DFT results

compound & system & functional & remark & result \\
\hline
surface reaction TaF$_{5}$(ads) + AlH$_{3}$(ads) → AlH$_{3}$F(ads) + TaF$_{4}$(ads) on Al-terminated Al$_{3}$Ta(110) & - & harmonic transition-state theory on RPBE//rev-vdW-DF2 & - & log10 of the forward rate constant in s⁻¹ (200 °C, per site at unit coverages) 9.9; log10 of the forward rate constant in s⁻¹ (300 °C, per site at unit coverages) 10.5; log10 of the forward rate constant in s⁻¹ (400 °C, per site at unit coverages) 11.0; log10 of the backward rate constant in s⁻¹ (300 °C, per site at unit coverages) 7.9 \\
surface reaction SiF$_{3}$I* → SiF$_{3}$* + I* on the Si-terminated IrSi(011) surface (axes b < a < c) & - & harmonic transition-state theory on optB88-vdW//rev-vdW-DF2 & the same calculation in rev-vdW-DF2 missed its lab check on barriers & log10 of the forward rate constant in s⁻¹ (200 °C) 7.5; log10 of the forward rate constant in s⁻¹ (300 °C) 8.3; log10 of the forward rate constant in s⁻¹ (400 °C) 8.9; log10 of the backward rate constant in s⁻¹ (300 °C, per site at unit coverages) -5.5; log10 of the reaction probability per collision from the gas (300 °C) -3.8 \\
dissociation of adsorbed CH$_{3}$NCNCH$_{2}$ into adsorbed CH$_{3}$NCN and CH$_{2}$ on the Si-terminated CoSi$_{2}$(111) surface & - & harmonic transition-state theory on optB88-vdW//rev-vdW-DF2 & the same calculation in rev-vdW-DF2 missed its lab check on barriers & log10 of the forward rate constant in s⁻¹ (200 °C) 2.8; log10 of the forward rate constant in s⁻¹ (300 °C) 4.6; log10 of the forward rate constant in s⁻¹ (400 °C) 5.9; log10 of the backward rate constant in s⁻¹ (300 °C, per site at unit coverages) 2.7 \\
F-transfer step from adsorbed SiF$_{3}$ to the Rh(111) surface, SiF$_{3}$* → SiF$_{2}$* + F* & - & harmonic transition-state theory on RPBE//rev-vdW-DF2 & - & log10 of the forward rate constant in s⁻¹ (200 °C) -2.9; log10 of the forward rate constant in s⁻¹ (300 °C) -0.1; log10 of the forward rate constant in s⁻¹ (400 °C) 1.8; log10 of the backward rate constant in s⁻¹ (300 °C, per site at unit coverages) 9.8 \\
I-transfer step from adsorbed CH$_{3}$CHI to the Cu(111) surface, CH$_{3}$CHI* → CH$_{3}$CH* + I* & - & harmonic transition-state theory on RPBE//rev-vdW-DF2 & - & log10 of the forward rate constant in s⁻¹ (200 °C) 11.5; log10 of the forward rate constant in s⁻¹ (300 °C) 11.8; log10 of the forward rate constant in s⁻¹ (400 °C) 12.0; log10 of the backward rate constant in s⁻¹ (300 °C, per site at unit coverages) 5.2 \\
decomposition of adsorbed IrH(PF$_{3}$)$_{3}$ to adsorbed IrH(PF$_{3}$)$_{2}$ and adsorbed PF$_{3}$ on Al/Ir-terminated IrAl(110) & - & harmonic transition-state theory on optB88-vdW//rev-vdW-DF2 & the same calculation in rev-vdW-DF2 missed its lab check on barriers; the barrier may be too low, as DFT didn't follow the whole path & log10 of the forward rate constant in s⁻¹ (200 °C) 5.9; log10 of the forward rate constant in s⁻¹ (300 °C) 7.3; log10 of the forward rate constant in s⁻¹ (400 °C) 8.2; log10 of the backward rate constant in s⁻¹ (300 °C, per site at unit coverages) 0.3 \\
reaction CH$_{2}$NC(CH$_{3}$)NC* + O* → CHNC(CH$_{3}$)NC* + OH* on the Ru(0001) surface & - & harmonic transition-state theory on optB88-vdW//rev-vdW-DF2 & the same calculation in rev-vdW-DF2 missed its lab check on barriers & log10 of the forward rate constant in s⁻¹ (200 °C, per site at unit coverages) 0.0; log10 of the forward rate constant in s⁻¹ (300 °C, per site at unit coverages) 2.3; log10 of the forward rate constant in s⁻¹ (400 °C, per site at unit coverages) 3.9; log10 of the backward rate constant in s⁻¹ (300 °C, per site at unit coverages) 5.4 \\
H-transfer step from adsorbed CH$_{3}$CHCHC to the Ni(111) surface, CH$_{3}$CHCHC* → CH$_{3}$CCHC* + H* & - & harmonic transition-state theory on r2SCAN+rVV10//rev-vdW-DF2 & the same calculation in rev-vdW-DF2 missed its lab check on barriers & log10 of the forward rate constant in s⁻¹ (200 °C) 9.8; log10 of the forward rate constant in s⁻¹ (300 °C) 10.4; log10 of the forward rate constant in s⁻¹ (400 °C) 10.9; log10 of the backward rate constant in s⁻¹ (300 °C, per site at unit coverages) 8.6 \\
formation of CH$_{2}$CC* and CH$_{2}$* from CH$_{2}$C(C)CH$_{2}$* on the Mo/N-terminated (001) facet of β-phase Mo$_{2}$N & - & harmonic transition-state theory on RPBE//rev-vdW-DF2 & the program warned about an electronic state & log10 of the forward rate constant in s⁻¹ (200 °C) -3.8; log10 of the forward rate constant in s⁻¹ (300 °C) -0.7; log10 of the forward rate constant in s⁻¹ (400 °C) 1.4; log10 of the backward rate constant in s⁻¹ (300 °C, per site at unit coverages) 1.6 \\
surface dissociation step AlClI* + * → AlI* + Cl* on Al/Ni-terminated NiAl(110) & - & harmonic transition-state theory on rev-vdW-DF2 & this method missed its lab check on barriers & log10 of the forward rate constant in s⁻¹ (200 °C) 7.2; log10 of the forward rate constant in s⁻¹ (300 °C) 8.1; log10 of the forward rate constant in s⁻¹ (400 °C) 8.8; log10 of the backward rate constant in s⁻¹ (300 °C, per site at unit coverages) 12.2 \\
surface dissociation step AlClI$_{2}$* + * → AlI$_{2}$* + Cl* on Al/Sc-terminated Al$_{3}$Sc(111) & - & harmonic transition-state theory on optB88-vdW//rev-vdW-DF2 & the same calculation in rev-vdW-DF2 missed its lab check on barriers & log10 of the forward rate constant in s⁻¹ (200 °C) 9.7; log10 of the forward rate constant in s⁻¹ (300 °C) 10.2; log10 of the forward rate constant in s⁻¹ (400 °C) 10.6; log10 of the backward rate constant in s⁻¹ (300 °C, per site at unit coverages) 10.2; log10 of the reaction probability per collision from the gas (300 °C) 0.0 \\
surface dissociation step C$_{2}$H$_{2}$* + * → CHC* + H* on Si/Ti-terminated Ti$_{5}$Si$_{3}$(0001) & - & harmonic transition-state theory on RPBE//rev-vdW-DF2 & its magnetic state may differ from rev-vdW-DF2's; the program warned about an electronic state; the barrier may be too low, as DFT didn't follow the whole path & log10 of the forward rate constant in s⁻¹ (200 °C) 2.4; log10 of the forward rate constant in s⁻¹ (300 °C) 4.3; log10 of the forward rate constant in s⁻¹ (400 °C) 5.7; log10 of the backward rate constant in s⁻¹ (300 °C, per site at unit coverages) -1.0 \\
the reaction MoO2(CH3)Br* → MoO2Br* + CH3* on Mo(111) & - & harmonic transition-state theory on optB88-vdW//rev-vdW-DF2 & the same calculation in rev-vdW-DF2 missed its lab check on barriers & log10 of the forward rate constant in s⁻¹ (200 °C) 12.7; log10 of the forward rate constant in s⁻¹ (300 °C) 12.8; log10 of the forward rate constant in s⁻¹ (400 °C) 12.8; log10 of the backward rate constant in s⁻¹ (300 °C, per site at unit coverages) 9.5 \\
reaction cyclo[CH(SiCl$_{3}$)CHCHCHCH]* → (Cp)* + SiCl$_{3}$* on Si-terminated NiSi$_{2}$(111) & - & harmonic transition-state theory on RPBE//rev-vdW-DF2 & - & log10 of the forward rate constant in s⁻¹ (200 °C) -2.9; log10 of the forward rate constant in s⁻¹ (300 °C) 0.0; log10 of the forward rate constant in s⁻¹ (400 °C) 2.1; log10 of the backward rate constant in s⁻¹ (300 °C, per site at unit coverages) -2.9; log10 of the reaction probability per collision from the gas (300 °C) -18.0 \\
cyclo[C(CHCH$_{3}$)CHCHCHCH]* + * → cyclo[C(CHCH$_{2}$)CHCHCHCH]* + H* on CoAl(110) (Al/Co-terminated) & - & harmonic transition-state theory on rev-vdW-DF2 & this method missed its lab check on barriers & log10 of the forward rate constant in s⁻¹ (200 °C) 10.9; log10 of the forward rate constant in s⁻¹ (300 °C) 11.1; log10 of the forward rate constant in s⁻¹ (400 °C) 11.3; log10 of the backward rate constant in s⁻¹ (300 °C, per site at unit coverages) 5.6; log10 of the reaction probability per collision from the gas (300 °C) 0.0 \\
reaction Ir(MeCp)(cod)* → Ir(cyclo[CCH2CH2CHCHCH2CH2CH])(MeCp)* + H* on Ir(211) & cod: 1,5-cyclooctadiene & harmonic transition-state theory on optB88-vdW//rev-vdW-DF2 & the same calculation in rev-vdW-DF2 missed its lab check on barriers & log10 of the forward rate constant in s⁻¹ (200 °C) 9.5; log10 of the forward rate constant in s⁻¹ (300 °C) 10.1; log10 of the forward rate constant in s⁻¹ (400 °C) 10.6; log10 of the backward rate constant in s⁻¹ (300 °C, per site at unit coverages) -2.9; log10 of the reaction probability per collision from the gas (300 °C) 0.0 \\
MoOI$_{4}$(ads) → MoI$_{4}$(ads) + O(ads) on Si-terminated Mo$_{3}$Si(110) & - & harmonic transition-state theory on RPBE//rev-vdW-DF2 & - & log10 of the forward rate constant in s⁻¹ (200 °C) 7.3; log10 of the forward rate constant in s⁻¹ (300 °C) 8.3; log10 of the forward rate constant in s⁻¹ (400 °C) 9.0; log10 of the backward rate constant in s⁻¹ (300 °C, per site at unit coverages) 5.4; log10 of the reaction probability per collision from the gas (300 °C) 0.0 \\
reaction Ti(CH3)* → Ti* + CH3* on Si-terminated C49-TiSi2(021) (axes a < c < b) & - & harmonic transition-state theory on r2SCAN+rVV10//rev-vdW-DF2 & the same calculation in rev-vdW-DF2 missed its lab check on barriers & log10 of the forward rate constant in s⁻¹ (200 °C) -0.3; log10 of the forward rate constant in s⁻¹ (300 °C) 2.0; log10 of the forward rate constant in s⁻¹ (400 °C) 3.5; log10 of the backward rate constant in s⁻¹ (300 °C, per site at unit coverages) -1.1 \\
dissociation of adsorbed SiBr$_{2}$CH$_{3}$ into adsorbed CH$_{3}$ and SiBr$_{2}$ on the Si-terminated NbSi$_{2}$(10-12) surface & - & harmonic transition-state theory on RPBE//rev-vdW-DF2 & - & log10 of the forward rate constant in s⁻¹ (200 °C) 1.5; log10 of the forward rate constant in s⁻¹ (300 °C) 3.4; log10 of the forward rate constant in s⁻¹ (400 °C) 4.7; log10 of the backward rate constant in s⁻¹ (300 °C, per site at unit coverages) 4.2 \\
elementary step *SiI$_{3}$N(C(CH$_{3}$)(NCH(CH$_{3}$)$_{2}$))(CH(CH$_{3}$)$_{2}$) → *iPr-amd + *SiI$_{3}$ on NiSi(111) (Ni/Si-terminated) & iPr-amd: N,N'-diisopropylacetamidinate & harmonic transition-state theory on optB88-vdW//rev-vdW-DF2 & the same calculation in rev-vdW-DF2 missed its lab check on barriers; a lower, chelated state may have been missed; only an estimate, as no saddle converged & log10 of the forward rate constant in s⁻¹ (200 °C) 13.0; log10 of the forward rate constant in s⁻¹ (300 °C) 13.1; log10 of the forward rate constant in s⁻¹ (400 °C) 13.1 \\
surface dissociation step SiH$_{2}$Cl$_{2}$* + * → SiHCl$_{2}$* + H* on Co/Si-terminated CoSi(100) & - & harmonic transition-state theory on rev-vdW-DF2 & this method missed its lab check on barriers; it probably has a faster way to split & log10 of the forward rate constant in s⁻¹ (200 °C) 10.6; log10 of the forward rate constant in s⁻¹ (300 °C) 11.1; log10 of the forward rate constant in s⁻¹ (400 °C) 11.4; log10 of the backward rate constant in s⁻¹ (300 °C, per site at unit coverages) 10.2; log10 of the reaction probability per collision from the gas (300 °C) 0.0 \\
surface reaction Si$_{3}$H$_{8}$(a) → SiH$_{3}$SiH$_{2}$(a) + SiH$_{3}$(a) on (Sc,Si)-terminated ScSi(010) in the c < a < b axis convention & - & harmonic transition-state theory on r2SCAN+rVV10//rev-vdW-DF2 & the same calculation in rev-vdW-DF2 missed its lab check on barriers; it probably has a faster way to split & log10 of the forward rate constant in s⁻¹ (200 °C) 11.7; log10 of the forward rate constant in s⁻¹ (300 °C) 12.0; log10 of the forward rate constant in s⁻¹ (400 °C) 12.3; log10 of the backward rate constant in s⁻¹ (300 °C, per site at unit coverages) 6.0; log10 of the reaction probability per collision from the gas (300 °C) 0.0 \\
reaction Rh(acac)(CO)2* → Rh(acac)(CO)* + CO* on Si-terminated MnP-type RhSi(011) (axes b < a < c) & acac: acetylacetonate & harmonic transition-state theory on RPBE//rev-vdW-DF2 & a lower path, on which other bonds change too, may exist & log10 of the forward rate constant in s⁻¹ (200 °C) 3.6; log10 of the forward rate constant in s⁻¹ (300 °C) 5.3; log10 of the forward rate constant in s⁻¹ (400 °C) 6.5; log10 of the backward rate constant in s⁻¹ (300 °C, per site at unit coverages) 1.0; log10 of the reaction probability per collision from the gas (300 °C) -5.4 \\
SiBr$_{3}$N(CH$_{3}$)$_{2}$* decomposition to N(CH$_{3}$)$_{2}$* and SiBr$_{3}$* over the Si-terminated (210) facet of TiSi (lattice parameters ordered b < c < a) & - & harmonic transition-state theory on optB88-vdW//rev-vdW-DF2 & the same calculation in rev-vdW-DF2 missed its lab check on barriers & log10 of the forward rate constant in s⁻¹ (200 °C) 0.7; log10 of the forward rate constant in s⁻¹ (300 °C) 2.7; log10 of the forward rate constant in s⁻¹ (400 °C) 4.2; log10 of the backward rate constant in s⁻¹ (300 °C, per site at unit coverages) -7.0; log10 of the reaction probability per collision from the gas (300 °C) -5.4 \\